- Cs2U3(HPO3)4(PO4)2 (C2/m): r2SCAN+U average volume per atom 16 Å^3/atom
- BaNiAs2 (Cmcm, No. 63): r2SCAN meta-GGA product of resistivity and electron mean free path along the least favourable axis 60.6 ×10⁻¹⁶ Ω m²
- WMoS4 (Amm2): r2SCAN+rVV10 mean Bader charge on tungsten atoms 1.48 e, mean Bader charge on molybdenum atoms 1.29 e, mean Bader charge on sulfur atoms -0.69 e
- SrIr4Si2 (P42/mnm, No. 136): r2SCAN meta-GGA absorption cross section per particle volume (C_abs/V) for a small sphere immersed in water, 400 to 700 nm 10 μm²/μm³, absorption cross section per particle volume (C_abs/V) for a small sphere immersed in water, 700 to 1350 nm 4.4 μm²/μm³